HSE12s run on Cr3V5 (space group No. 123), (110) surface plane, 6.1 Å thin film (remark: doubtful: it includes the strain energy of another functional's geometry) finished: specific surface energy = 3.19 J/m^2
SevenNet-0 (machine-learned potential) run on CrIr (space group No. 123), (101) surface plane, 10.7 Å thin film finished: specific surface energy = 1.81 J/m^2
r2SCAN+SOC run on VRh3Ga2 (space group P4/mmm), (110) surface, 4.0 Å film (remark: doubtful: it includes the strain energy of another functional's geometry) finished: specific surface energy = 1.98 J/m^2
PET-OMat-S (machine-learned potential) run on CdHgMgS3 (space group No. 44), (010) surface plane, 4.1 Å thin film finished: specific surface energy = 0.28 J/m^2
EAM (force field) run on Au3Pt (space group No. 139), (100) surface plane, 8.2 Å thin film finished: specific surface energy = 0.64 J/m^2
SOGGA run on CuNi2Y (space group No. 166), (11-20) surface plane, 8.1 Å thin film (remark: doubtful: it includes the strain energy of another functional's geometry) finished: specific surface energy = 1.85 J/m^2
r2SCAN+D4+SOC run on BiF3 (space group No. 63), (110) surface plane, 13.7 Å thin film (remark: doubtful: it includes the strain energy of another functional's geometry) finished: specific surface energy = 0.43 J/m^2
vdW-DF-cx run on BiGeY (space group No. 63), (001) surface plane, 6.2 Å thin film (remark: doubtful: it includes the strain energy of another functional's geometry) finished: specific surface energy = 1.04 J/m^2